Calculated properties

According to kinetic Monte Carlo on r²SCAN (VASP), O/Mo(1 ML)/W(110) (100 L O2 dosed at 400 K) has an oxygen coverage of 0.73 ML.

According to HSE06 (VASP, unrelaxed, k points: 2), arsenic in place of silicon on the film side of the interface between amorphous Ti0.50(Si,Ge)0.50 and the underlying Si0.5Ge0.5 (site 3, surrounded by 7 Ti and 2 Si, sample 2) has a segregation energy from the bulk of -0.89 eV and a shift of the electron barrier of -0.04 eV.

At the HSE06 (VASP, on relaxed structures, arrangements: 3, test path: True) level, Sb diffusing via O-Si⁴⁺-O in a-SiO2 (model C, site 60, Si-O-Si bond angles of 131° and 129°) shows a migration barrier of 1.86 eV.

At the DFT-HSE06 level, Si hopping along Si³⁺-Ge(for O)-Si⁴⁺ at a Si(001)/SiO2 interface, model A (across 4: Si-O-Si 131°) shows an energy change in the hop of -0.930 eV.

At the r²SCAN (our DFT code, on a learned potential's structure, transmission mesh ang: 130) level, a Σ11(332) grain boundary in Mo with C in hole 3 and C for its roomy atom and C for its tight atom shows a specific resistance of 1.280 fΩ m².

According to BEEF-vdW (VASP), O2 on 1 ML Rh/Ir(111) at an oxygen coverage of 1/2 ML has a O2 dissociation barrier of 0.28 eV, a O2 dissociative adsorption energy of -1.52 eV and a work function before O2 arrives of 6.59 eV.

According to DFT-r2SCAN, Sb in a void of the film (site 2, with 3 Ti and 6 Si as neighbours) at a contact of amorphous Ti0.50Si0.50 on Si, wide sample 7 has a volume added by the dopant of 22.9 Å³, an energy left once the dopant is taken out of 0.0018 eV and a volume change left once the dopant is taken out, in size of 0.29 Å³.

According to DFT-r2SCAN, a Σ = 3 (112) boundary in copper with S_Cu at the site of large free volume has a segregation energy per defect of -0.29 eV and an excess volume of 1.16 Å.